rev-vdW-DF2 gives H2O2 on unpassivated, bare Mo(110) (coverage 0.89 per nm², reacted: split into 2 × OH (on Mo), 1 O-O bond opened) a shortest bond from adsorbate O to surface Mo of 2.14 Å.